1. bixbyite indium sesquioxide, point defect Te_O, M_tot = 1 μ_B at q = +5, M_tot = 0 μ_B at q = +4: HISS (remark: one charge is never the lowest (negative U); it has rearranged away from the named sites; an unsure charge correction; such values missed their lab check) Franck–Condon shift dFC in charge state +5, from the geometry of charge state +4 0.98 eV, S (q = +5, from the q = +4 geometry) 33, effective phonon energy ħΩ in charge state +5, along the +5/+4 configuration coordinate 25 meV, Franck–Condon shift dFC in charge state +4, from the geometry of charge state +5 1.08 eV, S (q = +4, from the q = +5 geometry) 36, effective phonon energy ħΩ in charge state +4, along the +5/+4 configuration coordinate 26 meV
2. Ag substituting for Cu at the Σ5 (210)[001] symmetric tilt grain boundary in fcc Cu, one Ag atom per 0.14 nm² of boundary, pulled along its normal at 0 K with the lateral lattice held, 30-site bicrystal 3.6 Å across at its narrowest with boundaries 12 Å apart: RPBE (remark: not checked against measurements) relative change in theoretical tensile strength from the clean GB -23.7 %
3. a bilayer of GaSe-type Ga2SeTe (Se-Ga-Ga-Te from the bottom) on ZrSe2 in AbC BccB stacking, sites lettered from the bottom, anions in capitals, strained to a common lattice: optB86b-vdW (remark: not checked against measurements; rough, as the gap is nearly or fully closed) electrostatic potential jump from the vacuum below to the vacuum above 387.6 mV, rigid-layer shear mode frequency 10.8 cm⁻¹, wavenumber of the rigid-layer breathing mode 27.1 cm⁻¹
4. loss of one Br atom from adsorbed MoBr4 to the Mo(110) surface, leaving MoBr3* and Br*, at a CH3 precoverage of 7.1 per nm², surface cell area 1.12 nm²: RPBE//rev-vdW-DF2 (remark: the reactant is unbound in this method, so this means little) barrier height from the adsorbed reactant to the transition state 0.36 eV